| Formula | Symmetry | Case | Method | Remark | E<sub>em</sub>^vert (e⁻ capture, initial q = +1) [eV] |
|---|---|---|---|---|---|
| beta-gallium sesquioxide | C2/m, no. 12 | Hg<sub>Ga</sub>, Ga site with O coordination number 6 and average bond distance 2.00 Å, supercell moment 2 μB for charge +1, 1 μB for charge 0 | r²SCAN | such energies were too low in their lab check | 1.76 |